DFT results

| Compound | Space group | System | Method | Remark | Result | lab value |
|---|---|---|---|---|---|---|
| Hf4AlN3 | P63/mmc | C substituting for N (site 1 of 2), 16.7% C | PBE | - | average DOS within approximately ±0.4 eV of the Fermi level 0.240 states/eV per atom | - |
| cubic Ta₆InSn | Pm3̄, no. 200 | - | optB88-vdW | doubtful | average DOS within approximately ±0.4 eV of the Fermi level 1.120 states/eV per atom | - |
| orthorhombic Rh₂Sn | Pnma, no. 62 | - | PBEsol | - | average DOS within approximately ±0.4 eV of the Fermi level 0.724 states/eV per atom | - |
| tetragonal ordered NaMnAs₀.₅Sb₀.₅ | P4mm, no. 99 | Ge dopant on a Sb site, substitution level 1/4 | LDA | not the ground state | average DOS within approximately ±0.4 eV of the Fermi level 0.664 states/eV per atom; electron spin polarization in an energy window around EF -10.56 %; net spin magnetic moment per cell 18.02 μ_B; highest spin magnetic moment among all atomic sites 2.533 μ_B | - |
| ordered YCI₀.₅Br₀.₅ | - | 2D sheet | PBE | - | average DOS within approximately ±0.4 eV of the Fermi level 0.270 states/eV per atom | - |
| rock-salt HfN | Fm-3m | C substituting for N, 1 in 16 | PBEsol | - | average DOS within approximately ±0.4 eV of the Fermi level 0.286 states/eV per atom | - |
| HfTa2C3 | I4/mmm | - | WC | - | average DOS within approximately ±0.4 eV of the Fermi level 0.292 states/eV per atom | - |
| HfTaAlC | P-3m1 | - | LDA | - | average DOS within approximately ±0.4 eV of the Fermi level 0.331 states/eV per atom | - |
| tetragonal HfAgGa₂ | P4/mmm, no. 123 | - | LAK | - | average DOS within approximately ±0.4 eV of the Fermi level 0.310 states/eV per atom | - |
| Ti2CrN3 | P-3m1 | - | WC | - | average DOS within approximately ±0.4 eV of the Fermi level 0.475 states/eV per atom; electron spin polarization in an energy window around EF 8.40 %; highest spin magnetic moment among all atomic sites 2.084 μ_B | - |
| AlCo | P-6m2 | - | PBEsol | - | average DOS within approximately ±0.4 eV of the Fermi level 0.741 states/eV per atom; electron spin polarization in an energy window around EF -16.21 %; highest spin magnetic moment among all atomic sites 0.575 μ_B | - |
| hexagonal Cu₂Cd₅ | P6₃/mmc, no. 194 | neutral Cu monovacancy (12-fold site), periodic cell with 28 atoms | PBE | - | average DOS within approximately ±0.4 eV of the Fermi level 0.278 states/eV per atom | - |
| cubic KWO₃ | Pm3̄m, no. 221 | - | LDA (VWN) | - | average DOS within approximately ±0.4 eV of the Fermi level 0.199 states/eV per atom | - |
| orthorhombic RuNi₃Si₈ | Cmmm, no. 65 | neutral Ni self-interstitial, periodic cell with 24 atoms | r2SCAN | - | average DOS within approximately ±0.4 eV of the Fermi level 0.246 states/eV per atom | - |
| hexagonal magnesium tin nitride | P6̄m2, no. 187 | - | revPBE | doubtful | average DOS within approximately ±0.4 eV of the Fermi level 0.059 states/eV per atom | - |
| monoclinic ordered Si₂.₅Ge₀.₅C₂ | Cm, no. 8 | N dopant on a C site (site 4 of 4), doped with 8.33% nitrogen | PBEsol | - | average DOS within approximately ±0.4 eV of the Fermi level 0.130 states/eV per atom | - |
| tetragonal InAl₂N₂As | I4̄m2, no. 119 | Fe dopant on an In site, substitution level 1/5 | PBE | - | average DOS within approximately ±0.4 eV of the Fermi level 0.260 states/eV per atom; electron spin polarization in an energy window around EF -32.06 %; net spin magnetic moment per cell 3.795 μ_B; highest spin magnetic moment among all atomic sites 3.274 μ_B | - |
| tetragonal Sr₂AsH | P4/mmm, no. 123 | Ge dopant on an As site, biaxially strained by -1% in the ordered crystal's own (001) plane, 1 out of 8 | PBEsol | - | average DOS within approximately ±0.4 eV of the Fermi level 0.106 states/eV per atom | - |
| rhombohedral SnCdTe₂ | R3̄m, no. 166 | neutral Sn self-interstitial, periodic cell with 28 atoms | PBEsol | - | average DOS within approximately ±0.4 eV of the Fermi level 0.262 states/eV per atom | - |
| trigonal Ge₂SbGaTe₅ | P3m1, no. 156 | Pb dopant on a Sb site, substitution level 1/4 | LDA | - | average DOS within approximately ±0.4 eV of the Fermi level 0.350 states/eV per atom | - |
| monoclinic CoNiSi₄ | C2/m, no. 12 | - | PBE+rVV10L | - | average DOS within approximately ±0.4 eV of the Fermi level 0.183 states/eV per atom | - |
| trigonal TaMoS₂Se₂ | P3m1, no. 156 | ε_biaxial = -1.5%, strain plane (0001) | optB88-vdW | - | average DOS within approximately ±0.4 eV of the Fermi level 0.358 states/eV per atom | - |
| Co2Ni2SiGe | Pm | neutral Ni vacancy (next to 5 Co, 3 Ge, 3 Ni and 2 Si), 24-atom cell | PBE | - | average DOS within approximately ±0.4 eV of the Fermi level 0.765 states/eV per atom; electron spin polarization in an energy window around EF -20.51 %; net spin magnetic moment per cell 3.432 μ_B; highest spin magnetic moment among all atomic sites 0.571 μ_B | - |
| trigonal Co₃Ni₄Cu₃ | P3m1, no. 156 | Pd dopant on a Ni site (site 3 of 4), doped with 8.33% palladium | r2SCAN+rVV10 | - | average DOS within approximately ±0.4 eV of the Fermi level 0.778 states/eV per atom; electron spin polarization in an energy window around EF -58.06 %; net spin magnetic moment per cell 23.37 μ_B; highest spin magnetic moment among all atomic sites 2.027 μ_B | - |
| orthorhombic platinum digermanide | Pnnm, no. 58 | - | PBE | - | average DOS within approximately ±0.4 eV of the Fermi level 0.355 states/eV per atom | - |
| orthorhombic titanium monosilicide | Pnma, no. 62 | Zn dopant on a Si site, 25% Zn doping, +2.4% biaxial strain in the (100) plane | PBE | - | average DOS within approximately ±0.4 eV of the Fermi level 0.666 states/eV per atom | - |
| trigonal ZrOsP | P31m, no. 157 | - | LDA | doubtful: the average over energy may be far from the value at the Fermi level itself, and can even change the other way | average DOS within approximately ±0.4 eV of the Fermi level 0.477 states/eV per atom | - |
| Sr2CoNiO5 | P4/mmm | - | WC | - | average DOS within approximately ±0.4 eV of the Fermi level 0.681 states/eV per atom; electron spin polarization in an energy window around EF -75.59 %; highest spin magnetic moment among all atomic sites 2.204 μ_B | - |
| Zr₂AlN MAX phase | - | - | PBEsol | - | average DOS within approximately ±0.4 eV of the Fermi level 0.377 states/eV per atom | - |
| V | Im-3m | - | PW91 | - | average DOS within approximately ±0.4 eV of the Fermi level 1.580 states/eV per atom; unscreened plasma energy averaged over polarisation directions 8.446 eV; direction-averaged resistivity scaling figure of merit (ρ0λ) 3.344 10⁻¹⁶ Ω m² | plasma energy 4.92 eV (from infrared Drude fit, optical) |
| trigonal Ru₃Ir | P3̄m1, no. 164 | - | TPSS | - | average DOS within approximately ±0.4 eV of the Fermi level 0.863 states/eV per atom | - |
| cubic LiPd₂Sn | Fm3̄m, no. 225 | Pt dopant on a Pd site, substitution level 1/16 | AM05 | - | average DOS within approximately ±0.4 eV of the Fermi level 0.404 states/eV per atom | - |